With HSE06, we obtain for Sn-site Ca (Ca$_{Sn}$) in cassiterite (SnO$_2$) (charge -1, spin 1/2, about Cs symmetry, nucleus: Ca with 6 O at 2.19 to 2.37 Å, part of the defect, 2.37 Å from the atom with the most spin) (remark: the isotropic part lacks core polarization) a smallest-magnitude principal value of the ⁴³Ca hyperfine tensor of 2.21 MHz, a middle principal ⁴³Ca hyperfine interaction constant by absolute value of 2.49 MHz and a Ca-43 hyperfine principal value with the largest modulus of 2.59 MHz.